Calculated properties

We ran SevenNet-0 (machine-learned potential) on rhombohedral Y3C2 (R-3m) (under biaxial strain of +1.6% in the (11-20) plane) and found that its energy relative to the unstrained cell is 4.141 meV/atom and its mean in-plane stress, positive in tension is 1.938 GPa.
We ran evGW0@PBEsol on SiH4 (C2/c) and found that its theoretical smallest direct gap is 9.869 eV.
We ran PBEsol on PtNi8 (I4/mmm) (spins ferromagnetic) and found that its formation energy is 0.0 eV/atom.
When orthorhombic MoTa2O8 (Cmm2) (under +4.5% shear between [010] and [001]) is calculated with r2SCAN (remark: doubtful: the cells may differ in a second way, such as a distortion that only some of them made, so their differences needn't come from the stated change), the mean electron effective mass is 2.22 m_e.
We ran MACE-MPA-0 (machine-learned potential) on orthorhombic Ni5Mn (Cmmm) and found that its bulk modulus is 184 GPa.
When AlGaB4 (Immm) is calculated with MACE-MPA-0 (machine-learned potential), the volume is 9 Å³/atom.
We ran PBEsol on orthorhombic Zn3Cd2MgTe6 (Pmm2) (remark: doubtful) and found that its mean electronic relative permittivity is 8.353 and its long-wavelength refractive index (mean over directions) is 2.890.
We ran r2SCAN on trigonal Ti3Sc2N4 (P-3m1) and found that its density is 4.736 g/cm³, its mean distance to the nearest neighbour is 2.140 Å, its lattice constant a is 3.070 Å, its lattice constant c is 12.44 Å and its mean distance from the Ti site to its first shell of neighbours is 2.117 Å.